Computed values

We ran r²SCAN+U on Mn2O4B (space group P2_1/c) and found that its calculated lowest direct bandgap is 1.33 eV. We ran r²SCAN+rVV10 on InMg2LiTe4 (space group I-42m) and found that its maximum directional lattice thermal conductivity at 300 K from the Boltzmann transport equation with r2SCAN is 6.63 W/m-K. When the (100) surface of Ag2ZnBr2Cl2 (space group Pmn21) is calculated with r²SCAN+rVV10, the E_surf is 0.27 J m⁻². We ran r²SCAN+U on Fe15O16 (space group P1) and found that its shear modulus is 54 GPa and its elastic modulus (E) is 144 GPa. When Ta3KS6 (space group P-62m) is calculated with DFT (r2SCAN), the minimum plasma frequency over polarization directions is 0.10 eV, the principal plasma energy ratio ħω_p,mid/ħω_p,max is 1, the solar absorptance α_s (flat surface) is 74 %, the visible light transmittance of a film 200 nm thick is 27 %, the LSPR quality factor −ε′/ε″ (λ = 555 nm) is 0.00 and the reflectivity at 555 nm is 22 %. When α-NbO2 (space group I41/a) is calculated with DFT (r2SCAN), the average O 1s screening shift is 0.90 eV. When ordered Cd0.5Zn0.5Te0.5S0.5 (space group R3m) is calculated with DFT (r2SCAN), the κ_lat along the a axis at 300 K from the phonon Boltzmann equation in r2SCAN is 11.22 W/m-K, the b-axis lattice thermal conductivity at 300 K from the Boltzmann transport equation with r2SCAN is 11.22 W/m-K, the c-axis phonon thermal conductivity κ_ph at T = 300 K (Boltzmann transport equation, r²SCAN meta-GGA) is 8.34 W/m-K, the phonon MFP at 50% of cumulative κ_L at 300 K from the Boltzmann transport equation with r2SCAN is 139.7 nm, the Tr(κ_L)/3 of the isotopically pure material at 300 K (BTE, r2SCAN functional) is 10.64 W/m-K and the four-phonon scattering fraction for heat-carrying modes at 300 K from the Boltzmann transport equation with r2SCAN is 21.4 %. We ran DFT (r2SCAN) on AlPdSc2 (space group P4/mmm) and found that its root-mean-square Fermi speed ⟨v_F²⟩^(1/2) is 5.41 10⁵ m/s, its plasma frequency along the a axis is 4.28 eV, its plasma frequency ω_p along b is 4.28 eV and its c-axis plasma frequency is 3.64 eV. We ran DFT (r2SCAN) on TaTiSbO6 (space group P-1) and found that its B_0 is 120 GPa. We ran r²SCAN+rVV10 on the (010) surface of Zn2CaTe3 (space group Cc) and found that its E_surf is 0.43 J m⁻². When scheelite-type TcAgO4 is calculated with ensemble Monte Carlo (on r²SCAN's valleys corrected by HSE06) (remark: with couplings borrowed from higher states), the drop in electron drift velocity from its peak to its value at twice the peak field is 7 %, the electron peak velocity v_peak is 0.59 10⁷ cm/s, the E-field to attain 90% of max. electron velocity is 680 kV/cm, the longitudinal electron mobility (∥ E, Monte Carlo) is 17 cm²/(V s), the mean electron energy ⟨E⟩ (F = 300 kV/cm) is 0.068 eV and the electron v_avg from x = 0 to 50 nm under an applied field of 300 kV/cm is 0.36 10⁷ cm/s. When InLiSi2O6 clinopyroxene is calculated with hybrid DFT (HSE06), the static ε_r is 7.2. We ran DFT (r2SCAN) on the (101) surface of MoHfN2 (space group Pnma) and found that its workfunction is 3.70 eV. We ran DFT (r2SCAN) on D023 Al3Zr (space group I4/mmm) and found that its twice the first moment of the Eliashberg function α²F(ω) is 161 meV² and its Allen-Dynes logarithmic average frequency ω_ln (r2SCAN, any SOC correction included) is 26.5 meV. When NaNbO8P2 (space group P2_1/c) is calculated with DFT (r2SCAN), the ε_inf is 2.69, the lowest optical phonon frequency at Γ is 54 cm^-1 and the top of the phonon spectrum at Γ with the LO–TO correction applied is 1314 cm^-1. We ran DFT (r2SCAN) on tetragonal VPbO3 and found that its shear modulus is 45 GPa and its elastic modulus (E) is 109 GPa. We ran Boltzmann equation in r²SCAN+rVV10 on BiIn2As (space group I-42d) and found that its off-diagonal share of the lattice thermal conductivity at 300 K from r2SCAN Boltzmann transport is 1.68 % and its r2SCAN BTE mode-averaged phonon linewidth normalized by frequency at 300 K is 1.56 %. We ran hybrid DFT (HSE06) on LuAuO2 (space group R-3m) and found that its maximum directional lattice thermal conductivity κ_lat at T = 300 K (BTE with HSE06 force constants) is 20.14 W/m-K. When the (11-20) surface of TbCd3 (space group P63/mmc) is calculated with DFT (r2SCAN) (remark: perhaps lowered by a distortion), the E_surf is 0.93 J m⁻². When YBO3 (space group R-3c) is calculated with hybrid DFT (HSE06), the calculated energy gap is 7.04 eV. When the (100) surface of cubic PbHfO3 (space group Pm-3m) is calculated with DFT (r2SCAN), the E_surf is 0.81 J m⁻². We ran G0W0 with spin-orbit coupling on Ta2InBiO8 (space group P-1) and found that its calculated energy gap is 4.70 eV. We ran Boltzmann equation in the hybrid HSE06 on delafossite CuFeO2 (space group R-3m) (temperature: 300) and found that its average phonon linewidth as a percentage of frequency at 300 K from a BTE calculation at the HSE06 level is 1.90 % and its fractional contribution of the wave-like channel to κ_ph at T = 300 K (BTE, HSE06 force constants) is 1.00 %. When In3Pb2Br7 (space group Cmc2_1) is calculated with DFT (r2SCAN), the E_form is -0.89 eV atom⁻¹. We ran DFT (r2SCAN) on Zr2Se (space group Pnnm) and found that its crystal density is 7.14 g/cm³, its E_hull (compound itself excluded from the hull) is -14 meV per atom, its cohesive energy of the solid is 5.69 eV atom⁻¹ and its electronic DOS g(E_F) is 0.60 per eV per atom. When karrooite (Ti2MgO5) (temperature: 300, carriers: holes, doping: 19) is calculated with r²SCAN+U, the effective energy of the polar optical phonons is 84 meV and the longitudinal (P-wave) modulus fed into AMSET is 283 GPa. We ran r²SCAN+DMFT at 600 K with a fixed double counting, paramagnetic, with an assumed rate for phonons on Sc5ZrCo4 (space group P4/mmm) (remark: with mostly assumed scattering) and found that its ρ_DMFT(600 K) is 51.3 μΩ-cm and its thermopower S (DMFT, PM phase, 600 K) is 2 μV/K. We ran r²SCAN+rVV10 on the (11-20) surface of AgAlS2 (space group P3m1) and found that its E_surf is 0.63 J m⁻². When SnLiCl3 (space group R3c) is calculated with MPB, on r²SCAN with the gap of HSE06, the smallest distance between the centers of two waveguides for 450 nm light is 868 nm. We ran hybrid DFT (HSE06) on Cd5OS4 (space group I-4m2) and found that its calculated energy gap is 1.74 eV. When ordered Mg0.8Zn0.2Se (space group R3m) is calculated with AMSET without the carriers' screening of phonons (r²SCAN's bands fitted to HSE06's, with spin-orbit coupling), the electron mobility at 600 K (AMSET) is 61 cm²/(V s), the maximum n-type power factor at 600 K (AMSET) is 2.5 μW/(cm K²), the thermoelectric power from AMSET for 10¹⁹ electrons/cm³ at 600 K is -185 μV/K, the maximum n-type thermoelectric figure of merit at 600 K for an assumed κ_L is 0.14, the AMSET-calculated n-type mobility at 600 K along the axis with the second-highest mobility is 72 cm²/(V s) and the inverse electron lifetime due to polar phonons in the impurity-free crystal at 600 K is 125.7 per ps. When Gd4CaON4 (space group I4/m) is calculated with DFT (r2SCAN), the shear modulus is 104 GPa and the elastic modulus (E) is 251 GPa.